Calculated properties

| crystal | space group | system | theory | remark | ionization potential [eV] | measured |
|---|---|---|---|---|---|---|
| (11-20)-oriented CuPt-ordered In0.5Ga0.5Sb surface | - | 4.5 Å thin film | HSEsol | - | 5.31 | - |
| (11-20)-oriented ordered AlP0.5As0.5 surface | #160 | 4.0 Å thin film | PBE+D3(BJ) | - | 5.83 | - |
| (001)-oriented monoclinic hafnium oxide surface | #14 | 7.8 Å thin film | DFT-PBE | - | 7.21 | - |
| ordered Sn0.5Ge0.5Se | #26 | 2D form, 1L nanosheet | rev-vdW-DF2 | doubtful | 4.89 | - |
| (110)-oriented zincblende gallium arsenide surface | - | 18.3 Å thin film | PBE+D3(BJ) | - | 4.88 | ionisation energy 5.5 eV (zinc blende, single crystal, (110) face, cleaved in UHV) |
| (110)-oriented chalcopyrite copper gallium diselenide surface | - | 4.0 Å thin film | DFT-HSE06 | - | 6.20 | - |
| LiGaO2 | I41/amd | (001) surface, 8.5 Å film | DFT-PBEsol | - | 5.60 | - |
| (100)-oriented AlGa2P3 surface | #44 | 5.8 Å thin film | DFT-PBE | - | 5.40 | - |
| (11-20)-oriented MgS3Zn2 surface | #160 | 3.8 Å thin film | HSEsol | - | 7.21 | - |
| (110)-oriented ordered Ge0.5Si0.5O2 surface | #20 | 5.0 Å thin film | vdW-DF-cx | - | 8.42 | - |
| (100)-oriented ordered Cd0.5Zn0.5O surface | #31 | 8.5 Å thin film | PBEsol+D3(BJ) | - | 5.62 | - |
| (010)-oriented GeN4Si2 surface | #11 | 4.4 Å thin film | PBE0@PBE | - | 7.16 | - |